DFT results

Task: estimate the DFT-r2SCAN result for the (001) surface of SiO2 (P41212) (α-cristobalite structure, 20.7 Å slab, cut between atomic planes 0.79 Å apart, with O outermost on both sides, reconstructed in a cell of 4.97 × 9.94 Å, for the outermost O atom) (remark: may depend on the slab's thickness; the slab may have begun to change phase, so it may depend on the thickness).
Answer: partial charge from Bader analysis -1.60 e and d_min(O-Si) 1.666 Å